First-principles data

Compound & System & Theory & Remark & abs. face-to-face vacuum-level offset [eV] \\
\hline
free-standing (100) slab of nonpolar orthorhombic (Pbcn) ZrO$_2$ with 6 cation layers & planes indexed using lattice constants 5.0, 5.6, 5.2 Å, surface oxygen replaced by NH, 1 on each face of the 29 Å² cell & r2SCAN on r2SCAN+rVV10 geometries & not checked against measurements; the Pbcn crystal isn't quite a minimum; it may have no barrier to the lower form; sensitive to the arrangement of H; only metastable & 0.00 \\